According to LDA, KYF4 in P4/mmm has a shear modulus (Hill average) of 40.27 GPa, a Young's modulus (Hill average) of 103.5 GPa, an elastic constant C11 of 163.8 GPa, an elastic constant C12 of 63.71 GPa and an elastic constant C13 of 41.49 GPa. According to PBEsol, AlGaIn2SbAs2P in Cm has a shear modulus (Hill average) of 30.95 GPa, a Young's modulus (Hill average) of 79.14 GPa, a highest zone-centre vibration of the computed cell of 352.5 cm⁻¹, an energy of mixing from In2GaAlAs3P and In2GaAlSb3P in the Cm structure of 18.76 meV/atom, a Poisson's ratio (Hill average) of 0.278 and a Vickers hardness (empirical estimate) of 4.674 GPa.